Computed values

At the PBEsol level, Zn₂Sn₂PBi₂Sb (#1) shows a mean distance from Bi to its 4 nearest neighbours of 2.819 Å.
According to r2SCAN, the Al₃CuCo₂(110) surface (#123) (10.0 Å film) has a surface energy of 1.8 J/m².
According to HSE06, a (10-10) film of GdPdAl (about 12 Å thick) has a net moment of 2.5 μB per atom.
According to PBEsol+DMFT, Co₅Fe₃Mn₃Si₅ (#160) has a largest lasting moment of a d shell in the paramagnet of 3.190 μB and a largest instantaneous moment of a d shell of 3.412 μB.